{"formula": "ordered Zr₀.₇₅Ti₀.₂₅As", "sg": "P3m1, No. 156", "xc": "HSE06", "enthalpy of formation [eV/atom]": -1.27}